DFT results

Q: What does DFT-r2SCAN give for Ru3Pt2Ni [Cm] (remark: without LO-TO splitting)?
A: The highest Γ-point phonon frequency is 253 cm^-1.

Q: What does PET-MAD-S 1.6 (machine-learned potential) give for Sr2PtSn6 [P-3m1] (remark: without LO-TO splitting)?
A: The highest Γ-point phonon frequency is 150 cm^-1.

Task: estimate the MACE-MPA-0 (machine-learned potential) result for TiPd7Cu4 [P-3m1] (remark: without LO-TO splitting).
Answer: highest Γ-point phonon frequency 234 cm^-1

Q: What does SevenNet-0 (machine-learned potential) give for In2MnZr2Se6 [C2/m] (remark: without LO-TO splitting)?
A: The highest Γ-point phonon frequency is 196 cm^-1.

Task: estimate the DFT-PBEsol result for Y2SnC [P63/mmc] (remark: without LO-TO splitting).
Answer: highest Γ-point phonon frequency 491 cm^-1

Q: What does PET-OMat-S (machine-learned potential) give for NiVO4 [C2/c] (remark: without LO-TO splitting)?
A: The highest Γ-point phonon frequency is 844 cm^-1.

Task: estimate the MACE-MPA-0 (machine-learned potential) result for Co2Ge3 [C2/c] (remark: without LO-TO splitting).
Answer: highest Γ-point phonon frequency 283 cm^-1

Q: What does PET-MAD-S 1.6 (machine-learned potential) give for Cd3Hg2Se2Te3 [Cm] (remark: without LO-TO splitting)?
A: The highest Γ-point phonon frequency is 175 cm^-1.

Task: estimate the PET-OMAD-S (machine-learned potential) result for Pt8Ag [I4/mmm] (remark: without LO-TO splitting).
Answer: highest Γ-point phonon frequency 186 cm^-1

Task: estimate the DFT-PBEsol result for Mg2CdZn2Te5 [I-4m2] (remark: without LO-TO splitting).
Answer: highest Γ-point phonon frequency 293 cm^-1

Task: estimate the SevenNet-l3i5 (machine-learned potential) result for Sc2Ni2Zn [Immm] (remark: without LO-TO splitting).
Answer: highest Γ-point phonon frequency 274 cm^-1

Q: What does MACE-MPA-0 (machine-learned potential) give for BaPdSbO6 [P312] (remark: without LO-TO splitting)?
A: The highest Γ-point phonon frequency is 596 cm^-1.

Q: What does PET-OMat-S (machine-learned potential) give for Mg2Pd [I4/mcm] (remark: without LO-TO splitting)?
A: The highest Γ-point phonon frequency is 277 cm^-1.

Task: estimate the PET-OMAD-S (machine-learned potential) result for RbAgHgTe2 [C2/m] (remark: without LO-TO splitting).
Answer: highest Γ-point phonon frequency 148 cm^-1

Task: estimate the PET-OMAD-S (machine-learned potential) result for Hf5TaC6 [C2/m] (remark: without LO-TO splitting).
Answer: highest Γ-point phonon frequency 689 cm^-1

Q: What does DFT-PBEsol give for SrMgPt2Zn [I-4m2] (remark: without LO-TO splitting)?
A: The highest Γ-point phonon frequency is 285 cm^-1.

Task: estimate the DFT-PBEsol result for Ta2W2C3Si [C2/m] (remark: without LO-TO splitting).
Answer: highest Γ-point phonon frequency 682 cm^-1

Task: estimate the EAM (force field) result for Au2Ag3 [C2/m] (remark: without LO-TO splitting).
Answer: highest Γ-point phonon frequency 165 cm^-1

Task: estimate the PET-OMat-S (machine-learned potential) result for NiAgCu2 [I4/mmm] (remark: without LO-TO splitting).
Answer: highest Γ-point phonon frequency 234 cm^-1

Q: What does DFT-PBEsol give for Sc2HfRu3 [P4/mmm] (remark: without LO-TO splitting)?
A: The highest Γ-point phonon frequency is 308 cm^-1.

Task: estimate the PET-OMat-S (machine-learned potential) result for Ir4Co [R-3m] (remark: without LO-TO splitting).
Answer: highest Γ-point phonon frequency 256 cm^-1

Task: estimate the DFT-PBEsol result for Cu2CdIn2Se5 [Cm] (remark: without LO-TO splitting).
Answer: highest Γ-point phonon frequency 222 cm^-1

Q: What does DFT-PBEsol give for CaNiAl [Pbcm] (remark: without LO-TO splitting)?
A: The highest Γ-point phonon frequency is 390 cm^-1.

Task: estimate the MACE-MPA-0 (machine-learned potential) result for Mg4RhNi [I422] (remark: without LO-TO splitting).
Answer: highest Γ-point phonon frequency 279 cm^-1

Task: estimate the DFT-r2SCAN result for CoNi2Zn [R-3m] (remark: doubtful; without LO-TO splitting).
Answer: highest Γ-point phonon frequency 283 cm^-1

Task: estimate the EAM (force field) result for Fe5PtPd3Ni [P4mm] (remark: without LO-TO splitting).
Answer: highest Γ-point phonon frequency 283 cm^-1

Q: What does BEEF-vdW give for MgHfZn [P4/nmm] (remark: without LO-TO splitting)?
A: The highest Γ-point phonon frequency is 259 cm^-1.

Task: estimate the DFT-PBEsol result for YZr5In6 [Immm] (remark: without LO-TO splitting).
Answer: highest Γ-point phonon frequency 196 cm^-1

Task: estimate the MACE-MPA-0 (machine-learned potential) result for Pd2NiSb6 [P-31m] (remark: without LO-TO splitting).
Answer: highest Γ-point phonon frequency 195 cm^-1

Q: What does DFT-PBEsol give for CaZrIr2Al [I-4m2] (remark: without LO-TO splitting)?
A: The highest Γ-point phonon frequency is 320 cm^-1.

Task: estimate the PET-OMat-S (machine-learned potential) result for Zr2TiC2 [C2/m] (remark: without LO-TO splitting).
Answer: highest Γ-point phonon frequency 596 cm^-1

Q: What does MACE-MPA-0 (machine-learned potential) give for La2ScTe2S2 [I4/mmm] (remark: without LO-TO splitting)?
A: The highest Γ-point phonon frequency is 453 cm^-1.